Task: estimate the GW (G₀W₀@r2SCAN) result for monoclinic LaTlInBiSe₄ (P2/m, No. 10).
Answer: theoretical band gap 0.70 eV

Task: estimate the HSE06 result for monoclinic OsRuRh₈ (P2/m, No. 10).
Answer: transverse speed of sound in a polycrystal 3.734 km/s and elastic Debye temperature 518.2 K

Task: estimate the PBEsol result for a Na_Ti center in ilmenite-type ZnTiO₃ (R3̄, No. 148) (1 in every 8 substituted).
Answer: net spin moment of the cell 3 μB and largest spin moment on one atom 0.314 μB

Q: What does TASK give for a neutral Mg-on-Pd antisite in MgPd2Au5 (Pbam) (32-atom cell)?
A: The density of states within about 0.4 eV of the Fermi level is 0.245 states/eV per atom.